Simulation summary

Cu (Fm-3m) by GFN1-xTB (tight binding) → G_VRH 16.70 GPa, Hill Young's modulus EH 46.51 GPa, elastic stiffness constant C11 85.61 GPa, elastic stiffness constant C12 65.52 GPa, elastic stiffness constant C44 23.47 GPa, ν (Hill average) 0.393 [measured: shear modulus 44 GPa (fcc), Young's modulus 123 GPa (fcc), C11 170 GPa (fcc), C12 121.4 GPa (cubic, single crystal, 298 K), C44 75 GPa (from elastic measurements), Poisson's ratio 0.326]
zinc-blende SiGe (F-43m) by LAK → G_VRH 65.44 GPa, Hill Young's modulus EH 154.6 GPa, elastic stiffness constant C11 147.9 GPa, elastic stiffness constant C12 47.30 GPa, elastic stiffness constant C44 78.04 GPa